Calculated properties

When the band of the Hf-O stretch of OH bonded to Hf (mixed with the motion of the slab's own bonds; the highest in wavenumber of 3 such; one mode per cell) at the reacting site before the step Hf-O-H* + HfCl4 → Hf-O-HfCl3* + HCl (earlier: HfCl4 binds at O-H and loses Cl as HCl, then H2O replaces the grafted group's Cl with OH, releasing HCl (three times)) on hydroxylated α-cristobalite SiO2(101) (single silanols, 4.9 OH/nm²) (cell area 1.6 nm²) is calculated with r²SCAN+rVV10 (remark: not checked against measurements; less sure, as it couples to atoms that were held), the per-cell infrared absorption intensity for light polarized normal to the surface is 66 km/mol.
We ran rev-vdW-DF2 on the band of the bend of NH bonded to two Si (the higher in wavenumber of 2 such; one mode per cell) at the reacting site before the step N-H* + Hf(NEtMe)4 → N-Hf(NEtMe)3* + HNEtMe on β-Si3N4(0001) covered with NH2 (6.0 nm⁻²) and NH (6.0 nm⁻²) (cell area 1.5 nm²) (remark: not checked against measurements) and found that its per-cell infrared absorption intensity for light polarized normal to the surface is 13 km/mol.
We ran PBEsol on the band of the Ge-H stretch of GeH2 bonded to two Si (4 modes per cell) at the reacting site before the step H* + H* → H2(g) (with one atom from each of two neighbouring top atoms that aren't dimerised (GeH-H and GeH-H); each site atom also has an outer H) on H/Si(001)-(2×1) (cell area 2.4 nm²) (remark: not checked against measurements; rough, from few k-points) and found that its IR intensity per cell summed over both in-plane directions is 680 km/mol.
We ran r²SCAN+rVV10 on the band of the antisymmetric C-H stretch of CH2 bonded to C and Zn (one mode per cell) at the reacting site after the step O-H* + ZnEt2 → O-ZnEt* + C2H6 on hydroxylated monoclinic HfO2(-111), with 2.3 terminal OH and 2.3 bridging OH per nm² (1.3 nm² cell) (remark: not checked against measurements; the product may have lower forms) and found that its per-cell infrared absorption intensity for light polarized normal to the surface is 0.1 km/mol.
We ran PBEsol on the band of the symmetric Si-H stretch of SiH3 bonded to Ge (2 modes per cell) at the reacting site after the step Si2H6(g) → SiH3* + SiH3* (at the two atoms of one dimer (bare Ge and bare Ge)) on Ge(001)-(2×1) slab with the remaining surface sites passivated by hydrogen (cell area 2.6 nm²) (remark: not checked against measurements; the product may have lower forms) and found that its per-cell infrared absorption intensity for light polarized normal to the surface is 33 km/mol.
We ran HSE06-D3(BJ) on the band of the O-H stretch of hydrogen-bonded OH bonded to two Al (the 3rd highest in wavenumber of 3 such; one mode per cell) at the reacting site after the step O-H* + SiMe3Cl → O-SiMe3* + HCl on OH-terminated α-Al2O3(0001) with 15.3 bridging OH nm⁻² (cell area 1.4 nm²) (remark: not checked against measurements; the product may have lower forms) and found that its per-cell infrared absorption intensity for light polarized normal to the surface is 0.6 km/mol.